Compound & Symmetry & System & Functional & Result \\
\hline
cubic Sr-Sc-Ir compound SrScIr$_{4}$ & F$\bar{4}$3m, cubic & at the lattice parameters of SrYIr$_{4}$ & DFT-PBEsol & electronic density of states near the Fermi level (within about 0.2 eV) 0.931 states/eV per atom \\
tetragonal BaZnSi$_{3}$ (barium zinc silicide) & I$\bar{4}$m2, tetragonal & - & DFT-HSE06 & electronic density of states near the Fermi level (within about 0.2 eV) 0.269 states/eV per atom \\
tetragonal BaCdAgGe$_{2}$ (barium cadmium silver germanide) & I$\bar{4}$m2, tetragonal & - & DFT-HSE06 & electronic density of states near the Fermi level (within about 0.2 eV) 0.222 states/eV per atom \\
hexagonal Mo-Co-Ni compound Mo$_{3}$Co$_{2}$Ni & P$\bar{6}$m2, hexagonal & at the lattice parameters of Mo$_{3}$Ru$_{2}$Ni & PBEsol+SOC & electronic density of states near the Fermi level (within about 0.2 eV) 1.099 states/eV per atom; maximum atom-resolved spin moment 0.753 μ_B; maximum absolute m$_{orb}$ over all atomic sites 0.063 μ_B \\
half-Heusler MgPtSb & F-43m & +1% biaxial strain in the (110) plane, other dimensions held & DFT-HSE06 & electronic density of states near the Fermi level (within about 0.2 eV) 0.355 states/eV per atom; Fermi velocity averaged over the Fermi surface 9.378 10⁵ m/s; E(ε) − E(0) 2.960 meV/atom; average in-plane stress (σ$_{xx}$ + σ$_{yy}$)/2 (tensile > 0) 2.268 GPa \\
cubic Nb-Mo-Ru compound Nb$_{2}$MoRu & Fm$\bar{3}$m, cubic & - & DFT (LDA) & electronic density of states near the Fermi level (within about 0.2 eV) 0.537 states/eV per atom; Fermi velocity averaged over the Fermi surface 3.631 10⁵ m/s \\
rhombohedral Au-Sn compound Au$_{5}$Sn & R32, rhombohedral & at p = 15 GPa & DFT-r2SCAN & electronic density of states near the Fermi level (within about 0.2 eV) 0.240 states/eV per atom \\
cubic Zr-Ni-Cu-Al compound ZrNiCuAl & F$\bar{4}$3m, cubic & -0.75% (001) biaxial strain & DFT-PBEsol & electronic density of states near the Fermi level (within about 0.2 eV) 0.444 states/eV per atom; Fermi velocity averaged over the Fermi surface 3.731 10⁵ m/s; E(ε) − E(0) 0.730 meV/atom; average in-plane stress (σ$_{xx}$ + σ$_{yy}$)/2 (tensile > 0) -1.213 GPa \\